Task: estimate the PBEsol on HSE06 geometries result for the carbon–indium complex (C<sub>Si</sub>–In<sub>Si</sub>) in diamond cubic Si (charge 0, spin 1/2, about Cs symmetry, nucleus: Si with 4 Si at 2.34 to 2.36 Å, 2.34 Å from the atom with the most spin, mean of 2 alike) (remark: the cell is far too small for this state; the isotropic part lacks core polarization).
Answer: ²⁹Si isotropic hyperfine coupling constant -2.41 MHz and silicon-29 dipolar hyperfine coupling constant (A∥ − A<sub>iso</sub>)/2 -2.83 MHz

Task: estimate the r2SCAN meta-GGA result for an O atom (bonded to 1 Ga and 2 Zn; 1.60 Å from the defect) at interstitial H (charge -1; as a hydroxyl; nearest metals Zn at 2.4 Å, Zn at 2.4 Å, Zn at 2.5 Å, Zn at 2.6 Å and Ga at 2.7 Å) in amorphous oxide of Ga and Zn in the atomic ratio 1:1 (remark: not checked against measurements; a learned potential made the glass; metals trap two of the electrons; includes a lasting rearrangement of the glass; without the cell's charged background, about 0.2 eV higher per unit of positive charge; with the core hole its sign may differ).
Answer: O 1s binding energy shift in the initial-state approximation, relative to the O mean in the pristine film -0.32 eV and initial-state O 1s core-level binding energy shift relative to the same atom in the defect-free structure -0.03 eV

Task: estimate the RPBE on r2SCAN geometries result for aluminum-site niobium (Nb<sub>Al</sub>) in NiAl (space group Pm-3m, #221) (rich limits set by the pure elements or spontaneous vacancies, ignoring other compounds) (remark: not checked against measurements).
Answer: Nb impurity formation energy in the Ni-rich limit, referenced to bulk Nb 0.12 eV and Nb impurity formation energy in the Al-rich limit, referenced to bulk Nb 1.16 eV

Q: What does PBEsol on rescaled r2SCAN geometries give for interstitial O paired with F sitting off-centre in the Co vacancy in Co (space group Fm-3m, #225) (108-site supercell) (remark: not checked against measurements; may include binding to the vacancy beside F; the interaction reaches far, so further shells and periodic images may matter)?
A: The maximum binding energy among the configurations examined (attraction positive) is 1.159 eV.